Calculated properties

## Ba4MgO5 (I4/m, #87)
r2SCAN+U results
volume: 19 Å3/atom

## Li2CuAlP2 (I-42d, #122)
r2SCAN+rVV10 results
formation enthalpy: -0.6 eV/atom